First-principles data

DFT-r2SCAN predicts that ruthenium-99 Mössbauer spectra of Ru2PaGd [P4/mmm, tetragonal] has an isomeric shift of ruthenium referred to Ru metal of -0.02 mm/s, a Mössbauer quadrupole coupling of ruthenium of -0.13 mm/s, a main component Vzz of the EFG tensor at Ru of -1.69 ×10²¹ V/m² and an asymmetry parameter η of the Ru EFG tensor of 0.00.
DFT-r2SCAN gives ruthenium-99 Mössbauer spectra of RuSr2BaO5 [Immm, orthorhombic] an isomeric shift of ruthenium referred to Ru metal of -0.28 mm/s, a Mössbauer quadrupole coupling of ruthenium of -0.77 mm/s, a main component Vzz of the EFG tensor at Ru of -9.89 ×10²¹ V/m² and an asymmetry parameter η of the Ru EFG tensor of 0.39.
DFT-r2SCAN gives ruthenium-99 Mössbauer spectra of Rh2RuZr3 [P4/mmm, tetragonal] an isomeric shift of ruthenium referred to Ru metal of -0.03 mm/s, a Mössbauer quadrupole coupling of ruthenium of 0.10 mm/s, a main component Vzz of the EFG tensor at Ru of 1.29 ×10²¹ V/m² and an asymmetry parameter η of the Ru EFG tensor of 0.00.
DFT-r2SCAN predicts that ruthenium-99 Mössbauer spectra of SrRuB2O6 [R-3, rhombohedral] has an isomeric shift of ruthenium referred to Ru metal of -0.30 mm/s, a Mössbauer quadrupole coupling of ruthenium of 1.45 mm/s, a main component Vzz of the EFG tensor at Ru of 18.8 ×10²¹ V/m² and an asymmetry parameter η of the Ru EFG tensor of 0.26.
DFT-r2SCAN gives ruthenium-99 Mössbauer spectra of Ru2NiBaO8 [C2/m, monoclinic] an isomeric shift of ruthenium referred to Ru metal of 0.41 mm/s, a Mössbauer quadrupole coupling of ruthenium of 0.33 mm/s, a main component Vzz of the EFG tensor at Ru of 4.26 ×10²¹ V/m² and an asymmetry parameter η of the Ru EFG tensor of 0.22.
DFT-r2SCAN predicts that ruthenium-99 Mössbauer spectra of RhRu [P-6m2, hexagonal] has an isomeric shift of ruthenium referred to Ru metal of -0.03 mm/s, a Mössbauer quadrupole coupling of ruthenium of 0.19 mm/s, a main component Vzz of the EFG tensor at Ru of 2.47 ×10²¹ V/m² and an asymmetry parameter η of the Ru EFG tensor of 0.00.
DFT-r2SCAN gives the 99Ru Mössbauer spectrum of La2Ru [Pnma] an isomeric shift of ruthenium referred to Ru metal of 0.28 mm/s, a Mössbauer quadrupole coupling of ruthenium of -0.20 mm/s, a main component Vzz of the EFG tensor at Ru of -2.52 ×10²¹ V/m² and an asymmetry parameter η of the Ru EFG tensor of 0.07.
DFT-r2SCAN gives ruthenium-99 Mössbauer spectra of RuMn2Si [Pmm2, orthorhombic] an isomeric shift of ruthenium referred to Ru metal of -0.28 mm/s, a Mössbauer quadrupole coupling of ruthenium of 0.41 mm/s, a main component Vzz of the EFG tensor at Ru of 5.23 ×10²¹ V/m² and an asymmetry parameter η of the Ru EFG tensor of 0.54.
DFT-r2SCAN gives the 99Ru Mössbauer spectrum of Li6RuH8 [Fm-3m] an isomeric shift of ruthenium referred to Ru metal of -0.30 mm/s and a Mössbauer quadrupole coupling of ruthenium of 0.00 mm/s.
DFT-r2SCAN gives ruthenium-99 Mössbauer spectra of ordered Hf0.5Ti0.5Ru [Fm-3m, cubic] an isomeric shift of ruthenium referred to Ru metal of -0.05 mm/s and a Mössbauer quadrupole coupling of ruthenium of 0.00 mm/s.
DFT-r2SCAN predicts that ruthenium-99 Mössbauer spectra of RuMoBaP2 [I-4m2, tetragonal] has an isomeric shift of ruthenium referred to Ru metal of -0.41 mm/s, a Mössbauer quadrupole coupling of ruthenium of 0.58 mm/s, a main component Vzz of the EFG tensor at Ru of 7.44 ×10²¹ V/m² and an asymmetry parameter η of the Ru EFG tensor of 0.00.
DFT-r2SCAN gives ruthenium-99 Mössbauer spectra of Ga12RuLa2 [P4/nbm, tetragonal] an isomeric shift of ruthenium referred to Ru metal of -0.37 mm/s and a Mössbauer quadrupole coupling of ruthenium of -0.02 mm/s.
DFT-r2SCAN gives ruthenium-99 Mössbauer spectra of InTaRu2 [P4/mmm, tetragonal] an isomeric shift of ruthenium referred to Ru metal of -0.36 mm/s, a Mössbauer quadrupole coupling of ruthenium of -0.30 mm/s, a main component Vzz of the EFG tensor at Ru of -3.90 ×10²¹ V/m² and an asymmetry parameter η of the Ru EFG tensor of 0.00.
DFT-r2SCAN gives ruthenium-99 Mössbauer spectra of Pt2Pd2Ru [R-3m, rhombohedral] an isomeric shift of ruthenium referred to Ru metal of -0.22 mm/s, a Mössbauer quadrupole coupling of ruthenium of 0.18 mm/s, a main component Vzz of the EFG tensor at Ru of 2.35 ×10²¹ V/m² and an asymmetry parameter η of the Ru EFG tensor of 0.00.
DFT-r2SCAN gives ruthenium-99 Mössbauer spectra of IrRuNiV [Pmmm, orthorhombic] an isomeric shift of ruthenium referred to Ru metal of 0.00 mm/s, a Mössbauer quadrupole coupling of ruthenium of 0.41 mm/s, a main component Vzz of the EFG tensor at Ru of 5.24 ×10²¹ V/m² and an asymmetry parameter η of the Ru EFG tensor of 0.37.
DFT-r2SCAN predicts that ruthenium-99 Mössbauer spectra of TiRu2Si [P4/mmm, tetragonal] has an isomeric shift of ruthenium referred to Ru metal of -0.31 mm/s, a Mössbauer quadrupole coupling of ruthenium of -0.27 mm/s, a main component Vzz of the EFG tensor at Ru of -3.48 ×10²¹ V/m² and an asymmetry parameter η of the Ru EFG tensor of 0.54.
DFT-r2SCAN predicts that ruthenium-99 Mössbauer spectra of RuYB4 [Pbam, orthorhombic] has an isomeric shift of ruthenium referred to Ru metal of -0.24 mm/s, a Mössbauer quadrupole coupling of ruthenium of 0.41 mm/s, a main component Vzz of the EFG tensor at Ru of 5.27 ×10²¹ V/m² and an asymmetry parameter η of the Ru EFG tensor of 0.46.
DFT-r2SCAN gives ruthenium-99 Mössbauer spectra of Pd6RuNb2 [C2/m, monoclinic] an isomeric shift of ruthenium referred to Ru metal of -0.11 mm/s, a Mössbauer quadrupole coupling of ruthenium of -0.62 mm/s, a main component Vzz of the EFG tensor at Ru of -8.06 ×10²¹ V/m² and an asymmetry parameter η of the Ru EFG tensor of 0.13.
DFT-r2SCAN predicts that the 99Ru Mössbauer spectrum of LaRu2Ga2B [P4/mmm] has an isomeric shift of ruthenium referred to Ru metal of -0.34 mm/s, a Mössbauer quadrupole coupling of ruthenium of -0.55 mm/s, a main component Vzz of the EFG tensor at Ru of -7.15 ×10²¹ V/m² and an asymmetry parameter η of the Ru EFG tensor of 0.11.
DFT-r2SCAN predicts that ruthenium-99 Mössbauer spectra of RuAsTe [P21/c, monoclinic] has an isomeric shift of ruthenium referred to Ru metal of -0.48 mm/s, a Mössbauer quadrupole coupling of ruthenium of -0.55 mm/s, a main component Vzz of the EFG tensor at Ru of -7.15 ×10²¹ V/m² and an asymmetry parameter η of the Ru EFG tensor of 0.49.
DFT-r2SCAN predicts that ruthenium-99 Mössbauer spectra of AlRu2P [P4/mmm, tetragonal] has an isomeric shift of ruthenium referred to Ru metal of -0.50 mm/s, a Mössbauer quadrupole coupling of ruthenium of 0.04 mm/s, a main component Vzz of the EFG tensor at Ru of 0.58 ×10²¹ V/m² and an asymmetry parameter η of the Ru EFG tensor of 0.00.
DFT-r2SCAN gives the 99Ru Mössbauer spectrum of BiScRuO6 [P-31c] an isomeric shift of ruthenium referred to Ru metal of 0.10 mm/s, a Mössbauer quadrupole coupling of ruthenium of -0.04 mm/s, a main component Vzz of the EFG tensor at Ru of -0.54 ×10²¹ V/m² and an asymmetry parameter η of the Ru EFG tensor of 0.00.
DFT-r2SCAN gives ruthenium-99 Mössbauer spectra of Ru2TaSc [P4/mmm, tetragonal] an isomeric shift of ruthenium referred to Ru metal of -0.06 mm/s, a Mössbauer quadrupole coupling of ruthenium of 0.12 mm/s, a main component Vzz of the EFG tensor at Ru of 1.57 ×10²¹ V/m² and an asymmetry parameter η of the Ru EFG tensor of 0.35.
DFT-r2SCAN predicts that ruthenium-99 Mössbauer spectra of Pd4RuTi3 [P4/mmm, tetragonal] has an isomeric shift of ruthenium referred to Ru metal of -0.02 mm/s, a Mössbauer quadrupole coupling of ruthenium of -0.36 mm/s, a main component Vzz of the EFG tensor at Ru of -4.59 ×10²¹ V/m² and an asymmetry parameter η of the Ru EFG tensor of 0.00.
DFT-r2SCAN gives the 99Ru Mössbauer spectrum of Y10RuAg3 [P63/mmc] an isomeric shift of ruthenium referred to Ru metal of 0.36 mm/s, a Mössbauer quadrupole coupling of ruthenium of 0.83 mm/s, a main component Vzz of the EFG tensor at Ru of 10.7 ×10²¹ V/m² and an asymmetry parameter η of the Ru EFG tensor of 0.00.
DFT-r2SCAN gives ruthenium-99 Mössbauer spectra of RuMo3 [Pm-3n, cubic] an isomeric shift of ruthenium referred to Ru metal of 0.16 mm/s and a Mössbauer quadrupole coupling of ruthenium of 0.00 mm/s.
DFT-r2SCAN gives ruthenium-99 Mössbauer spectra of ZnRuSc [Imma, orthorhombic] an isomeric shift of ruthenium referred to Ru metal of -0.08 mm/s, a Mössbauer quadrupole coupling of ruthenium of -0.50 mm/s, a main component Vzz of the EFG tensor at Ru of -6.49 ×10²¹ V/m² and an asymmetry parameter η of the Ru EFG tensor of 0.10.
DFT-r2SCAN gives ruthenium-99 Mössbauer spectra of Ru2SmB2 [Fddd, orthorhombic] an isomeric shift of ruthenium referred to Ru metal of 0.01 mm/s, a Mössbauer quadrupole coupling of ruthenium of 0.89 mm/s, a main component Vzz of the EFG tensor at Ru of 11.5 ×10²¹ V/m² and an asymmetry parameter η of the Ru EFG tensor of 0.63.
DFT-r2SCAN gives ruthenium-99 Mössbauer spectra of Ru2BaSi2 [I4/mmm, tetragonal] an isomeric shift of ruthenium referred to Ru metal of -0.36 mm/s, a Mössbauer quadrupole coupling of ruthenium of 0.69 mm/s, a main component Vzz of the EFG tensor at Ru of 8.93 ×10²¹ V/m² and an asymmetry parameter η of the Ru EFG tensor of 0.00.
DFT-r2SCAN gives ruthenium-99 Mössbauer spectra of AgRuY2 [P4/mmm, tetragonal] an isomeric shift of ruthenium referred to Ru metal of -0.08 mm/s, a Mössbauer quadrupole coupling of ruthenium of -0.51 mm/s, a main component Vzz of the EFG tensor at Ru of -6.59 ×10²¹ V/m² and an asymmetry parameter η of the Ru EFG tensor of 0.00.
DFT-r2SCAN gives ruthenium-99 Mössbauer spectra of Al5Ru [I4/mcm, tetragonal] an isomeric shift of ruthenium referred to Ru metal of -0.22 mm/s, a Mössbauer quadrupole coupling of ruthenium of 0.26 mm/s, a main component Vzz of the EFG tensor at Ru of 3.37 ×10²¹ V/m² and an asymmetry parameter η of the Ru EFG tensor of 0.00.
DFT-r2SCAN predicts that ruthenium-99 Mössbauer spectra of Ag2Ru2La7 [Cmmm, orthorhombic] has an isomeric shift of ruthenium referred to Ru metal of 0.34 mm/s, a Mössbauer quadrupole coupling of ruthenium of -0.62 mm/s, a main component Vzz of the EFG tensor at Ru of -8.05 ×10²¹ V/m² and an asymmetry parameter η of the Ru EFG tensor of 0.42.